First-principles data

Compound & Case & Method & Remark & Result \\
\hline
Ru at the coincidence-lattice interface between Ir(111) and Si-terminated 3C-SiC(111) & interfacial solute density of one atom per 0.77 nm², 4:3 surface cells in coincidence at 30°, SiC side strained by 1.9% and 1.9% & r²SCAN & not checked against measurements; an idealized interface, with no sites tried inside the SiC & solute binding energy at the most stable site relative to a substitutional site in bulk Ir, negative if bound 0.00 eV \\
Cu at the coincidence interface of Ir(111) with Al-terminated α-Al2O3(0001) & substituting on the most compressed Ir site, one solute atom per 0.77 nm², matched at 3:1 surface cells, rotated by 30°, Al2O3 strained by -1.1% and -1.1% & r²SCAN & not checked against measurements; an idealized interface, with no sites tried inside the Al2O3; the cell's two interfaces act on each other across the thin layer & dopant or impurity segregation energy, bulk Ir substitutional site as zero (negative if trapped) -0.42 eV \\
In solute atom at the [001] symmetric tilt Σ5 (310) grain boundary in face-centred cubic Ir & Ir substitutional site, 2.3 Å off the boundary plane, 1 solute/0.94 nm² & r²SCAN & this method missed its lab check & dopant or impurity segregation energy, bulk Ir substitutional site as zero (negative if trapped) -0.29 eV \\
Ni at the Ir(111)/β-Si3N4(0001) coincidence interface & solute at the most stable interstitial site, one per 1.60 nm², 25:3 coincidence cell, 30° rotation, Si3N4 strained by 3.2% and 3.2% & r²SCAN & not checked against measurements; an idealized interface, with no sites tried inside the Si3N4 & dopant or impurity segregation energy, bulk Ir substitutional site as zero (negative if trapped) -0.33 eV \\
solute Mg at the coherent Ir(111)/Ru(0001) heterointerface & substitutional Ir site, distance to interface 1.1 Å, area per solute atom 0.77 nm², surface unit cell ratio 1:1, rotation angle 0°, Ru strain 0.5% and 0.5% & r²SCAN & not checked against measurements; an idealized interface, with no sites tried inside the Ru & dopant or impurity segregation energy, bulk Ir substitutional site as zero (negative if trapped) 0.61 eV \\
Al at the coincidence interface of Ir(111) with two sheets of graphene & substituting on the most compressed Ir site, one solute atom per 0.83 nm², matched at 13:16 surface cells, rotated by 13.9°, graphene strained by -0.5% and -0.5% & r²SCAN+rVV10 & not checked against measurements; an idealized interface, with no sites tried inside the graphene & dopant or impurity segregation energy, bulk Ir substitutional site as zero (negative if trapped) -0.42 eV \\